Q: What does DFT-PBEsol give for In4GaAs3Sb2 [No. 8]?
A: The formation enthalpy is -0.14 eV/atom.

Task: estimate the rVV10 result for ZrSn2S2Se4 [C2/m] (remark: without LO-TO splitting).
Answer: highest phonon wavenumber at q = 0 (without LO–TO splitting) 280 1/cm

Q: What does N12 give for CrNi2Ag [P4/mmm]?
A: The atomic volume is 12.2 Å³/atom.

Q: What does hybrid DFT (HSE06) give for MgZn3Te4 [No. 215]?
A: The formation enthalpy is -0.71 eV/atom.

Q: What does r2SCAN+SOC give for Ta5NbC2N4 [Amm2] (remark: doubtful: it includes the strain energy of another functional's geometry)?
A: The formation enthalpy is -1.03 eV/atom.

Task: estimate the DFT-PBEsol result for YRuRhAs2 [No. 119].
Answer: compression modulus 149 GPa

Q: What does HLE16 give for BaSnZr2O6 [No. 44]?
A: The average ε∞ is 4.750 and the isotropically averaged refractive index n(λ → ∞) is 2.179.

Q: What does DFT-PBEsol give for Au2In5Sn3 [No. 1]?
A: The formation enthalpy is -0.13 eV/atom.

Q: What does DFT (r2SCAN) give for GeSiC [P3m1] (-2% uniaxial strain along [0001])?
A: The strain averaged over the two transverse directions is 0.739 %.

Task: estimate the hybrid DFT (HSE06) result for Cu6In2N [No. 225].
Answer: compression modulus 107 GPa

Q: What does PET-OMat-S (machine-learned potential) give for NiAgIn4 [No. 123]?
A: The shear modulus (VRH average) is 25.52 GPa, the aggregate Young's modulus Y (VRH) is 65.96 GPa, the elastic constant C11 is 90.25 GPa, the elastic constant C12 is 36.53 GPa, the elastic constant C13 is 37.78 GPa and the elastic constant C33 is 73.85 GPa.

Q: What does DFT (r2SCAN) give for BaGaAl [No. 129]?
A: The lattice parameter a is 4.493 Å, the length of lattice vector c is 8.282 Å, the mass density is 4.648 g/cm3, the mean nearest-neighbor separation is 2.941 Å and the average nearest-neighbor distance around Al (CN = 4) is 2.730 Å.

Q: What does r2SCAN+D3(BJ) give for Ga3TeSe2 [No. 8] (-0.5% equibiaxial strain in (001))?
A: The lowest zone-center optical phonon frequency (negative if imaginary) is 50.08 1/cm.

Task: estimate the PET-OMat-S (machine-learned potential) result for Cu2PbSeTe2 [No. 36] (remark: without LO-TO splitting).
Answer: highest phonon wavenumber at q = 0 (without LO–TO splitting) 193 1/cm

Task: estimate the DFT-PBEsol result for ilmenite-type MnNiO3 [No. 148] ((0001) plane strained biaxially by -3%, remaining dimensions unchanged) (remark: without LO-TO splitting).
Answer: highest phonon wavenumber at q = 0 (without LO–TO splitting) 698 1/cm

Q: What does optB86b-vdW give for TiPdAl [P-62m]?
A: The calculated band gap is 0.00 eV.